Computed values

Within MACE-MPA-0 (machine-learned potential), the (1 1 0) surface plane of Cr₄V₅Zn (P4/mmm) (film 6.2 angstroms in thickness) is found to have a surface energy of 2.49 J/m2.
Within PBEsol, the (1 1 0) surface plane of AsO₄Pd (I4₁md) (film 6.9 angstroms in thickness) is found to have a surface energy of 0.43 J/m2.
The (1 1 0) surface plane of AuMg₂Rh (P4/mmm) (film 11.4 angstroms in thickness) was studied in MS-B86bl (remark: doubtful: it includes the strain energy of another functional's geometry), where its surface energy equals 1.26 J/m2.
Within EAM (force field), the (110) surface of ZrTa2Fe3 (P4/mmm) (8.6 Å film) is found to have a surface energy of 2.41 J/m2.
Within r2SCAN, the (101) surface of CoGe2 (I4/mcm) (3.8 Å film) is found to have a surface energy of 1.00 J/m2.
The (1 0 1) surface plane of InRu₄Sc₅ (P4/mmm) (film 12.6 angstroms in thickness) was studied in MACE-MPA-0 (machine-learned potential), where its surface energy equals 1.87 J/m2.
The (1 1 0) surface plane of AlAuTa₂ (P4/mmm) (film 6.0 angstroms in thickness) was studied in r2SCAN, where its surface energy equals 2.28 J/m2.
Within MACE-MPA-0 (machine-learned potential), the (010) surface of AlNbO4 (C2/c) (5.0 Å film) is found to have a surface energy of 1.11 J/m2.